{"compound": "SiSe2", "space_group": "P63mc", "method": "LDA", "lowest ω_opt(Γ) (< 0 if imaginary) [1/cm]": 24.97}